DFT results

compound  theory  remark  static k value
amorphous Si$_{22.2}$Ca$_{21.3}$O$_{37.8}$N$_{18.6}$  DFT (r2SCAN)  a learned potential made the glass  10.7
amorphous Si51Al27B11La11 oxynitride with 41% N  DFT (r2SCAN)  a learned potential made the glass  9.03
amorphous indium tin silicon oxide (In$_{0.65}$Sn$_{0.21}$Si$_{0.14}$O$_{1.675}$)  DFT (r2SCAN)  a learned potential made the glass  14.7
amorphous zirconium aluminum silicon oxide (Zr$_{0.68}$Al$_{0.17}$Si$_{0.15}$O$_{1.915}$)  DFT (r2SCAN)  a learned potential made the glass  18.8
amorphous hafnium titanium tantalum oxide (Hf$_{0.54}$Ti$_{0.35}$Ta$_{0.11}$O$_{2.055}$)  DFT (r2SCAN)  a learned potential made the glass  22.8
amorphous aluminum titanium strontium oxide (Al$_{0.51}$Ti$_{0.38}$Sr$_{0.11}$O$_{1.635}$)  DFT (r2SCAN)  a learned potential made the glass  13.4
amorphous ITZO (Zn:Sn:In = 63:26:11)  DFT (r2SCAN)  a learned potential made the glass  13.9
amorphous tantalum niobium titanium silicon oxide (Ta$_{0.4}$Nb$_{0.3}$Ti$_{0.23}$Si$_{0.07}$O$_{2.35}$)  DFT (r2SCAN)  a learned potential made the glass  22.7